DFT results

With r²SCAN+rVV10, we obtain for bis(ethylbenzene)molybdenum adsorbed on a-TiO$_2$ with a surface OH coverage of 4.1 per nm² (in-plane cell area 1.46 nm²) (remark: not checked against measurements; an electron probably moves on adsorption; one patch of a glass that a learned potential made; the adsorbed molecule is an ion) a molecular adsorption energy (negative if bound) of -1.72 eV.

Calculations on gas-phase silyl group transfer between SiH$_2$Cl$_2$ and SiH$_4$ producing SiH$_3$SiHCl$_2$ and H$_2$ with PBE0-D3(BJ)//ωB97X-D3(BJ) (remark: not checked against measurements) yield a reaction enthalpy at 298 K of 5.0 kJ/mol.

With r²SCAN+rVV10, we obtain for wurtzite Al$_{0.75}$Sc$_{0.25}$N:Be (18.8% of cation sites) with compensating N vacancies (6.25% of N sites) (zero pressure, one Al$_{27}$Sc$_{12}$Be$_9$N$_{45}$ SQS) a density of 3.132 g/cm³, an effective polar phonon frequency (perpendicular to c) of 605 cm-1 and an effective polar phonon frequency (along c) of 456 cm-1.

With G0W0@r²SCAN + r²SCAN relaxation energies, we obtain for substitutional Nb in Si (remark: less sure for a partly filled d or f shell; not converged with the cell's size; not checked against measurements) a transition level above valence band (+1/0) of 0.52 eV. In the lab, Si (Fd-3m) shows a defect level below the conduction band of 0.62 eV (for Nb, donor, Nb implanted, junction space-charge techniques).

Calculations on a single gas-phase pair of neutral C and K atoms (head-on approach along the lowest potential curve found, at the stated c.m. energy) with scalar-relativistic r²SCAN (remark: not checked against measurements) yield a distance of closest approach (at 1000 eV) of 0.3174 Å and a distance of closest approach (at 3000 eV) of 0.1883 Å.

Calculations on a (100)-cut slab of B1-AlN (Fm-3m) with 6 cationic layers and vacuum on both sides (without adsorbed species) with r²SCAN+rVV10 (remark: not checked against measurements) yield a mean cation Bader charge in cation layer 1 (counted from the surface, mean of both faces) of 2.44 e, a mean cation Bader charge in cation layer 2 (counted from the surface, mean of both faces) of 2.47 e and a mean cation Bader charge in cation layer 3 (counted from the surface, mean of both faces) of 2.47 e.

Calculations on CNH adsorbed on Al/Co-terminated CoAl(110) with optB88-vdW//rev-vdW-DF2 (remark: the same calculation in rev-vdW-DF2 missed its lab check) yield a formation energy (against CH4(g), NH3(g) and H2(g)) of 1.38 eV.

With HSE06, we obtain for an Al atom (bonded to 5 O at 1.82 to 1.87 Å; 4.0 Å into the amorphous Al2O3 from the interface) in a stack of Al$_2$O$_3$-covered, cation-terminated In$_{0.5}$Ga$_{0.5}$As(001) (remark: one small model of the interface; the alloy is an ordered stand-in) an intrinsic-atomic-orbital (IAO) charge of Al (ground state) of 1.33 e.

With r²SCAN-D4//ωB97X-D3(BJ), we obtain for the gas-phase dissociative ionization e⁻ + MoCp2H → MoCpH⁺ + Cp + 2 e⁻ (remark: not checked against measurements) a thermochemical threshold energy at 0 K of 11.08 eV.

Calculations on the aqueous reaction HCl + Ti(OH)3(OTiF3) → TiF3Cl + Ti(OH)4 (undissociated molecules at 1 mol/L in pure water, no explicit solvent) with ωB97M-V/SMD//B3LYP-D4 (remark: checked against only a few measurements) yield a Gibbs energy of reaction at 25 °C of 15.8 kJ/mol and an electronic energy of reaction of 25.8 kJ/mol.

With PBE0-D3(BJ)//ωB97X-D3(BJ), we obtain for the gas-phase dissociative ionization e⁻ + MoCp(NH2)2 → MoCp(NH2) + NH2⁺ + 2 e⁻ (remark: not checked against measurements; a ground state's spin is unsure) a thermochemical threshold energy at 0 K of 14.22 eV.

With B2GP-PLYP-D3(BJ)//ωB97X-D3(BJ), we obtain for the gas-phase dissociation SiH3(SiMe3) → SiH3 + SiMe3 (remark: not checked against measurements) a bond dissociation energy at 0 K of 3.31 eV.

Calculations on bond cleavage in Ta(NH)Cl$_5$* yielding Ta(NH)Cl$_4$* + Cl* on ε-TaN(10$\bar{1}$1) terminated by N atoms with harmonic transition-state theory on rev-vdW-DF2 (remark: this method missed its lab check on barriers; a bond is so stretched that an adsorbate may be little more than its pieces) yield a log10 of the backward rate constant in s⁻¹ (300 °C, per site at unit coverages) of -10.1.

With LAK on r²SCAN geometries, we obtain for an O atom (neighbours In at 2.11 Å (which has 6 O), In at 2.13 Å (4 O), In at 2.18 Å (6 O), In at 2.26 Å (5 O); 2.7 Å from the defect) at an O vacancy holding two H (charge 0; as two H on metals; the missing O was bonded to 4 In; nearest metals In at 2.1 Å, In at 2.2 Å, In at 2.3 Å, In at 2.3 Å and In at 3.4 Å) in amorphous InGaZnO_x (In/Ga/Zn molar ratio 10/1/1) (remark: such values missed their lab check; a learned potential made the glass) a quadrupole coupling C_Q of ¹⁷O of -1.74 MHz and a field-gradient asymmetry η of 0.17.

With optB86b-vdW, we obtain for 3R-stacked bilayer MoS$_2$ (AbA BcB) (in-plane lattice strained -4% along both axes, site letters run upward, cations lowercase and anions uppercase) (remark: not checked against measurements) a calculated band gap of 1.4 eV.

With transition-state theory on HSE06-D3(BJ)//r²SCAN+rVV10, we obtain for the reaction C (second layer) + Si (top layer) → C (top layer) + Si (second layer) (direct exchange between the top two layers; the two bonded atoms swap places directly, with no adatom or vacancy to help) on Cl-terminated Si(001)-(2×1) under −3.0% in-plane strain (in-plane supercell area 2.22 nm²) (remark: not checked against measurements) a log10 of the rate constant of crossing the barrier in s⁻¹ (400 °C) of -15.2, a log10 of the rate constant of crossing the barrier in s⁻¹ (600 °C) of -8.6, a log10 of the rate constant of crossing the barrier in s⁻¹ (800 °C) of -4.4 and a log10 of the rate constant of crossing the barrier in s⁻¹ (1000 °C) of -1.6.

With transition-state theory on rev-vdW-DF2//r²SCAN+rVV10, we obtain for the reaction HfCl4 → HfCl3* + Cl* at a full inhibitor layer of benzenethiol (bound by PhSH → C6H5* + S* + ½ H2; 1.9 per nm²), less one molecule per cell, on clean Ru(0001) surface (A = 1.57 nm², P = 10 Pa) (remark: not checked against measurements; the product can fall back, so it assumes a further step that takes 1 s; with estimated vibrations) a log10 of the net rate per site in s⁻¹, ignoring competing reactions (150 °C) of 1.8, a log10 of the net rate per site in s⁻¹, ignoring competing reactions (250 °C) of 1.6 and a log10 of the net rate per site in s⁻¹, ignoring competing reactions (350 °C) of 1.4.

Calculations on the addition reaction Rh(acac)(g) + NH$_3$(g) → RhH(acac)(NH$_2$)(g) (acac: acetylacetonate) with ωB97M-V//ωB97X-D3(BJ) yield a Eckart tunneling factor at the highest transition state (100 °C, singlet path) of 1.6, a Eckart tunneling factor at the highest transition state (200 °C, singlet path) of 1.4, a Eckart tunneling factor at the highest transition state (300 °C, singlet path) of 1.2 and a Eckart tunneling factor at the highest transition state (400 °C, singlet path) of 1.2.

With ωB97M-V//r²SCAN+rVV10, we obtain for the reaction Sr* + 2 F* + Si(CH3)3(OCH3)(g) → Sr vacancy + SrF(OCH3)(g) + SiF(CH3)3(g) at a top Sr atom (originally bonded to 7 F) on SrF2(111) (1.29 nm² cell) (remark: r2SCAN+rVV10 missed its lab check on which materials etch) an overall reaction energy per atom removed of 7.06 eV.

Calculations on a Ga atom (bonded to 1 H at 1.83 Å and 4 N at 1.99 to 2.04 Å; bonded to the added H; 6.1 Å into the Al0.25Ga0.75N from the interface at the N face (000-1) of GaN) at interstitial H (charge -1; 5.4 Å into the Al0.25Ga0.75N from the interface at the N face (000-1) of GaN) in a stack of Al$_{0.25}$Ga$_{0.75}$N coherently grown on (0001)-oriented GaN with HSE06 ΔSCF (remark: atoms' shifts narrowly missed their lab check; one small model of the interface; the alloy is an ordered stand-in; includes this model's interface dipole) yield a core-level Ga 2p binding-energy shift (relative to the mean line inside the GaN without the defect) of -0.61 eV.

Calculations on gaseous ReF2 (name: rhenium difluoride) with ωB97M-V//ωB97X-D3(BJ) yield a Re 6s share of the extra electron's orbital in the relaxed anion of 70 %, a Re 5d share of the extra electron's orbital in the relaxed anion of 27 % and a root-mean-square radius of the extra electron's orbital in the relaxed anion of 1.9 Å.

With r2SCAN, we obtain for the oxygen vacancy near the interface between Al$_2$O$_3$ and Ga-terminated GaAs(001) (0.1 Å into the amorphous Al2O3 from interface 1, the upper cation-terminated (001) face of GaAs against Al2O3, total charge +2, reaction: H in the O vacancy + H on a nearby anion → the vacancy + H2) (remark: one path at one site in one model; the reactants have a lower arrangement; only H's modes are counted, with one too many at the saddle; not checked against measurements) a zero-point correction to the forward barrier (with hydrogen) of -0.115 eV, a zero-point correction to the forward barrier (with deuterium) of -0.082 eV, a zero-point correction to the reverse barrier (with hydrogen) of -0.010 eV, a zero-point correction to the reverse barrier (with deuterium) of -0.007 eV, a zero-point correction to the reaction energy (with hydrogen) of -0.105 eV and a zero-point correction to the reaction energy (with deuterium) of -0.074 eV.

Calculations on a substrate-free ZrO$_2$ film with a thickness of 5 cation layers, cut parallel to the (111) plane of the polar Pca21 crystal (polar axis along c, 3 HCl adsorbed on each surface per 46 Å² cell) with r²SCAN+rVV10 (remark: not checked against measurements; it may have no barrier to the lower form; only metastable) yield a mean bond length in cation layer 1 (counted from the polarization's positive face) of 2.197 Å, a mean bond length in cation layer 2 (counted from the polarization's positive face) of 2.146 Å, a mean bond length in cation layer 3 (counted from the polarization's positive face) of 2.139 Å, a mean bond length in cation layer 4 (counted from the polarization's positive face) of 2.130 Å and a mean bond length in cation layer 5 (counted from the polarization's positive face) of 2.177 Å.

With scalar-relativistic r²SCAN, we obtain for a single gas-phase pair of neutral He and Li atoms (lowest-lying state found, unrestricted orbitals) a net number of unpaired spins (1.2 Å apart) of 1, a net number of unpaired spins (1.3 Å apart) of 1, a net number of unpaired spins (1.4 Å apart) of 1, a net number of unpaired spins (1.5 Å apart) of 1, a net number of unpaired spins (1.6 Å apart) of 1 and a net number of unpaired spins (1.8 Å apart) of 1.